model 2 of the Σ17(530) Cu grain boundary by r²SCAN → grain boundary energy 1.31 J/m2, grain-boundary free volume 0.423 Å, specific resistance 0.2075 fΩ m²
Ru (11-22) grain boundary by PET-MAD (a learned potential) → grain boundary energy 0.535 J/m2, grain-boundary free volume 0.143 Å